- Y2HgS4 (space group Fd-3m): r2SCAN+rVV10 ΔEf -1.77 eV/atom